compound, case, method, remark, result
the reaction CH3NC(CH3)(O)NCH3* → Me-amd* + O* on Ru(10-15), "Me-amd: N,N'-dimethylacetamidinate", harmonic transition-state theory on r2SCAN+rVV10//rev-vdW-DF2, the same calculation in rev-vdW-DF2 missed its lab check on barriers, "200 °C forward rate constant, log10(k/s⁻¹) 7.6; 300 °C forward rate constant, log10(k/s⁻¹) 8.6; 400 °C forward rate constant, log10(k/s⁻¹) 9.4; common logarithm of the rate constant of the back reaction in s⁻¹ per site, at 300 °C and unit coverages -5.4"
reaction Cu(hfac)2* → Cu(CF3C(O)CC(CF3)O)(hfac)* + H* on Al-terminated θ-CuAl2(001) precovered with 21.9 Cu per nm², "1.83 nm² cell, hfac: hexafluoroacetylacetonate", harmonic transition-state theory on RPBE//rev-vdW-DF2, "the surface itself rearranges; the layer rearranges into a lower form than its reference; it may split as it lands; counts from the reactant's rearranged layer; the layer is metastable; may be too fast, as any rise to the separated fragments isn't counted", "200 °C forward rate constant, log10(k/s⁻¹) -8.8; 300 °C forward rate constant, log10(k/s⁻¹) -5.1; 400 °C forward rate constant, log10(k/s⁻¹) -2.6"
reaction Rh(acac)3* + O* → Rh(acac)2* + CH3C(O)2CHC(CH3)O* on Rh(111) precovered with 5.1 O per nm², "1.57 nm² cell, acac: acetylacetonate", harmonic transition-state theory on optB88-vdW//rev-vdW-DF2, "the same calculation in rev-vdW-DF2 missed its lab check on clean surfaces' barriers; the barrier may be too low, as DFT didn't follow the whole path; DFT didn't follow the whole path; may be too fast, as any rise to the separated fragments isn't counted", "log10 of the forward rate coefficient in s⁻¹ per surface site at 200 °C, for unit coverages of the reactants -3.4; log10 of the forward rate coefficient in s⁻¹ per surface site at 300 °C, for unit coverages of the reactants -0.3; log10 of the forward rate coefficient in s⁻¹ per surface site at 400 °C, for unit coverages of the reactants 1.8"
reaction AlCl* → Al* + Cl* on the Al/Sc-terminated Al3Sc(111) surface, -, harmonic transition-state theory on r2SCAN+rVV10//rev-vdW-DF2, the same calculation in rev-vdW-DF2 missed its lab check on barriers, "200 °C forward rate constant, log10(k/s⁻¹) 8.0; 300 °C forward rate constant, log10(k/s⁻¹) 8.8; 400 °C forward rate constant, log10(k/s⁻¹) 9.3; common logarithm of the rate constant of the back reaction in s⁻¹ per site, at 300 °C and unit coverages 8.9; common logarithm of the reaction probability per molecule striking the surface from the gas at 300 °C 0.0"
the reaction Ta((CH3)3CNH)(NH3)* → Ta((CH3)3CNH2)(NH2)* on N-terminated ε-TaN(10-11), -, harmonic transition-state theory on RPBE//rev-vdW-DF2, -, "200 °C forward rate constant, log10(k/s⁻¹) 6.7; 300 °C forward rate constant, log10(k/s⁻¹) 7.7; 400 °C forward rate constant, log10(k/s⁻¹) 8.5; log10(k_−1/s⁻¹), reverse step, T = 300 °C 4.4"
reaction Al(N(CH3)2)2* → Al(N(CH3)2)* + N(CH3)2* on Al-terminated Al3Ti(110), -, harmonic transition-state theory on RPBE//rev-vdW-DF2, -, "200 °C forward rate constant, log10(k/s⁻¹) 2.2; 300 °C forward rate constant, log10(k/s⁻¹) 4.2; 400 °C forward rate constant, log10(k/s⁻¹) 5.7; common logarithm of the rate constant of the back reaction in s⁻¹ per site, at 300 °C and unit coverages 9.5"
reaction WCl6* + B* → WCl5* + BCl* on the W(110) surface, -, harmonic transition-state theory on RPBE//rev-vdW-DF2, "only an estimate, as no saddle converged; further bonds break past the saddle", "log10 of the forward rate coefficient in s⁻¹ per surface site at 200 °C, for unit coverages of the reactants 7.0; log10 of the forward rate coefficient in s⁻¹ per surface site at 300 °C, for unit coverages of the reactants 8.0; log10 of the forward rate coefficient in s⁻¹ per surface site at 400 °C, for unit coverages of the reactants 8.7; common logarithm of the rate constant of the back reaction in s⁻¹ per site, at 300 °C and unit coverages -17.5"
reaction CCHCHCCCH2CC* + O* → CCHCHCCCHCC* + OH* on the Ir(211) surface, -, harmonic transition-state theory on r2SCAN+rVV10//rev-vdW-DF2, the same calculation in rev-vdW-DF2 missed its lab check on barriers, "log10 of the forward rate coefficient in s⁻¹ per surface site at 200 °C, for unit coverages of the reactants -5.2; log10 of the forward rate coefficient in s⁻¹ per surface site at 300 °C, for unit coverages of the reactants -2.2; log10 of the forward rate coefficient in s⁻¹ per surface site at 400 °C, for unit coverages of the reactants 0.0; common logarithm of the rate constant of the back reaction in s⁻¹ per site, at 300 °C and unit coverages -0.4"